DFT results

| Crystal | System | Theory | Remark | log10 of the reactive sticking coefficient at 300 °C, neglecting site blocking by the layer |
|---|---|---|---|---|
| reaction Mo(CH2CHCH2)Cp(CO)2* → MoCp(CO)2* + CH2CHCH2* on Mo(110) precovered with 11.4 H per nm² | 1.75 nm² cell | harmonic transition-state theory on optB88-vdW//rev-vdW-DF2 | the same calculation in rev-vdW-DF2 missed its lab check on clean surfaces' barriers; the path may rise further; only an estimate, as no saddle converged; may be too fast, as any rise to the separated fragments isn't counted | 0.0 |